Computed values

| Compound | Symmetry | Case | Theory | Remark | Result | measured |
|---|---|---|---|---|---|---|
| TlBa$_{2}$Ga$_{3}$Te$_{2}$Se$_{6}$ | P2/m | - | r2SCAN | - | enthalpy of formation -1.10 eV/atom | - |
| TiO$_{2}$ (titanium oxide) | I4/mmm | - | HSE06 | - | calculated VBM–CBM gap 3.11 eV | TiO2 (phase not stated): band gap 3.05 eV (above 800 K) |
| AuPO$_{3}$ | Pmma | - | r²SCAN+rVV10 | - | modulus of rigidity 19 GPa; Young modulus 49 GPa | - |
| intermetallic HoIrIn | P$\bar{6}$2m | - | r2SCAN | - | volumetric mass density 12.50 g/cc; ΔE vs. competing phases -15 meV atom⁻¹; DOS(E$_{F}$) 0.59 per eV per atom | - |
| ordered W$_{0.5}$Mo$_{0.5}$CoB | Pmn2$_{1}$ | (120) surface plane | RPBE | - | N adsorption energy (RPBE) -1.03 eV | - |
| intermetallic Li$_{2}$MgNi | F$\bar{4}$3m | (110) surface plane, no spin | r2SCAN | - | surface energy 0.88 J/m2 | - |
| Sc$_{2}$SnS$_{4}$ (scandium tin sulfide) | Pnma | - | r2SCAN | - | calculated VBM–CBM gap 1.16 eV | - |
| keithconnite (Pd$_{20}$Te$_{7}$) | - | (11$\bar{2}$3) surface plane | r2SCAN | - | surface energy 0.94 J/m2 | - |
| ZrCuSb$_{2}$ (zirconium copper antimonide) | Pmmn | - | r2SCAN | - | modulus of rigidity 43 GPa; Young modulus 113 GPa | - |
| Sc$_{4}$Zr$_{9}$S$_{24}$ (scandium zirconium sulfide) | C2/m | - | r²SCAN+rVV10 | - | volumetric mass density 3.46 g/cc; ΔE vs. competing phases 27 meV atom⁻¹; atomisation energy per atom 5.79 eV/atom | - |
| intermetallic Sc$_{8}$Co$_{2}$Ru | C2/m | - | r²SCAN+rVV10 | - | net spin moment 0.00 μ_B/atom | - |
| GdAg$_{24}$InRh$_{6}$F$_{48}$ | P$\bar{1}$ | - | r2SCAN | the magnetic order is undecided | net spin moment 0.09 μ_B/atom | - |
| Cs$_{2}$Rh$_{2}$Cu$_{4}$P$_{5}$ (cesium rhodium copper phosphide) | I4/mmm | - | PBEsol | - | enthalpy of formation -0.42 eV/atom | - |
| PbMgO$_{3}$ (lead magnesium oxide) | R$\bar{3}$ | - | r2SCAN | - | modulus of rigidity 66 GPa; Young modulus 171 GPa | - |
| La$_{5}$CuSb$_{3}$ (lanthanum copper antimonide) | P6$_{3}$/mcm | - | PBEsol | - | net spin moment 0.00 μ_B/atom | - |
| intermetallic OsPd$_{11}$Au$_{4}$Sn$_{16}$ | P$\bar{3}$m1 | - | r2SCAN | - | B$_{0}$ 114 GPa | - |
| Hg$_{2}$Mo$_{3}$I$_{8}$ (mercury molybdenum iodide) | P$\bar{1}$ | - | vdW-DF3-opt2 | - | volumetric mass density 6.43 g/cc; ΔE vs. competing phases 15 meV atom⁻¹ | - |
| Ba$_{5}$Sn$_{2}$O$_{9}$ (barium tin oxide) | C2/m | - | HSE06 | - | calculated smallest direct gap 3.71 eV | - |
| ordered GaGeSe$_{0.5}$S$_{0.5}$ | R3m | (0001) surface plane | r²SCAN+rVV10 | - | surface energy 0.13 J/m2 | - |
| Cs$_{2}$SiAs$_{2}$ | Ibam | - | r²SCAN+rVV10 | - | volumetric mass density 4.22 g/cc; ΔE vs. competing phases -95 meV atom⁻¹; atomisation energy per atom 3.12 eV/atom | - |
| CaCN$_{2}$ | R$\bar{3}$m | - | HSE06 | - | calculated VBM–CBM gap 4.77 eV | - |
| In$_{4}$Nb$_{7}$Mo$_{5}$O$_{24}$ (indium niobium molybdenum oxide) | Amm2 | - | r2SCAN | - | modulus of rigidity 38 GPa; Young modulus 99 GPa | - |
| PdZr4Te8 | P-3m1 | - | r2SCAN | - | modulus of rigidity 25 GPa; Young modulus 63 GPa | - |
| Sc$_{8}$CN$_{3}$ | R$\bar{3}$m | (0001) surface plane | r2SCAN | on (0001), nearest to Sc | activation barrier E$_{a}$ for dissociative adsorption of H$_{2}$(g) calculated with the r2SCAN functional 0.19 eV; r²SCAN transition state energy for dissociative chemisorption of H$_{2}$ 0.19 eV | - |
| C$_{2}$F$_{4}$ | P2$_{1}$/c | B substituting for C | the study of a defect (r²SCAN+rVV10, against HSE06's band edges) | - | mid-gap defect formation energy in the most favourable chemical-potential limit 0.76 eV | - |
| Ba$_{4}$Zr$_{3}$TeO$_{12}$ | Im$\bar{3}$m | - | r2SCAN | - | enthalpy of formation -3.16 eV/atom | - |
| FeCo$_{3}$B$_{4}$ (iron cobalt boride) | Pm | - | r2SCAN | - | B$_{0}$ 294 GPa | - |
| Ba$_{16}$TiOsW$_{6}$O$_{40}$ | Cm | - | r2SCAN | - | net spin moment 0.00 μ_B/atom | - |
| intermetallic Re$_{2}$Al | I4/mmm | (001) surface plane | r2SCAN | - | surface energy 2.89 J/m2 | - |
| Mg$_{16}$Sn$_{8}$Ge$_{8}$AsN$_{31}$ | P1 | (101) surface plane | r2SCAN | may be polar | surface energy 1.66 J/m2 | - |
| Na$_{2}$CaAu$_{3}$As$_{3}$ (sodium calcium gold arsenide) | R$\bar{3}$c | - | r2SCAN | - | maximum atomic magnetic moment μ$_{max}$ 0.05 Bohr magnetons; saturation magnetisation μ_0M_s 0.02 T; unsigned degree of spin polarisation at E$_{F}$ 36 % | - |
| Zn$_{3}$GeTe$_{5}$ | P1 | (111) surface plane | r²SCAN+rVV10 | may be polar | surface energy 0.51 J/m2 | - |